Crystal & Space group & Case & Theory & Remark & Result & experiment \\
\hline
Pt4Cu5 & I4/mmm & - & PET-OMat-S (machine-learned potential) & - & modulus of rigidity (Hill average) 60.18 GPa; E$_{VRH}$ 162.9 GPa; elastic stiffness coefficient c$_{11}$ 286.7 GPa; elastic stiffness coefficient c$_{12}$ 108.3 GPa; elastic stiffness coefficient c$_{13}$ 158.6 GPa; elastic stiffness coefficient c$_{33}$ 246.3 GPa & - \\
Zr$_2$TiNi & P4mm, #99 & - & PBEsol & - & E$_f$ -0.19 eV atom⁻¹ & - \\
CoNi$_2$B & Cmcm, #63 & - & PBEsol & - & magnetization M 0.33 μB/atom & - \\
Co$_2$ZrSi$_2$ & I4/mmm, #139 & - & HSE06 & - & V/N 13.1 A^3/atom & - \\
CdGeAsP & I2$_1$2$_1$2$_1$, #24 & - & HSE06 & doubtful: it includes the strain energy of another functional's geometry & CdGeP$_2$–CdGeAs$_2$ mixing energy (I-42d endmembers as reference) 6.090 meV per atom & - \\
β-Si$_3$N$_4$ & - & Pd on the Si site, site fraction 1/18 & HISS & - & computed largest E$_g$ near the Fermi energy 3.054 eV; computed energy gap between occupied and unoccupied states 2.201 eV; total magnetic moment per cell 2 Bohr magnetons; highest spin moment of any atom 0.733 Bohr magnetons & undoped Si3N4 (amorphous): band gap = 5.0 eV (stoichiometric) \\
Hf3Rh2CuGaAl2 & Amm2 & - & r²SCAN & - & density of states within about 0.2 eV of the Fermi energy 0.233 states/eV per atom & - \\
Ni$_4$AlGe & Pmc2$_1$, #26 & In on the Al site, site fraction 1/4 & r2SCAN+SOC & doubtful: it includes the strain energy of another functional's geometry & energy of substitution 1.64 eV & - \\
Sn$_4$GeC$_3$ & Cm, #8 & - & PBEsol & - & V/N 18.9 A^3/atom & - \\
La$_2$Al$_4$Sn$_3$Si & Amm2, #38 & - & PBEsol & doubtful: the cell and its end members may not have kept one structure & LaAl$_2$Si$_2$–LaAl$_2$Sn$_2$ mixing energy (I4/mmm endmembers as reference) 9.435 meV per atom & - \\
BaCuAgO$_2$ & C2/c, #15 & - & WC & doubtful: it includes the strain energy of another functional's geometry & E$_f$ -1.24 eV atom⁻¹ & - \\
Rb2TlInI4 & P2/m & Te substituting for I (next to 2 In, 3 Rb and 1 Tl), 1 in 16 & PBEsol & - & energy of substitution 1.90 eV & - \\